{"compound": "orthorhombic (Pca2_1) ZrO2(001) ferroelectric capacitor with W(110) electrodes at zero bias", "system": "8 cation planes thick, bcc W strained to fit the film, abrupt single-domain model, polarization counted from cubic fluorite, with 1/2 F added for each outermost cation at its top interface, polarized away from the top interface", "method": "PBEsol on r2SCAN+rVV10 geometries", "remark": "not checked against measurements", "top-contact Schottky barrier for electrons minus that of the stoichiometric contact [eV]": -0.26}